| compound | space group | system | functional | lattice strain Δd/d0 of the (0001) planes [%] |
|---|---|---|---|---|
| Ag2LiPCl6 | R3 | (0001) biaxial strain, ε = -1% | HSE06+D3 | 1.527 |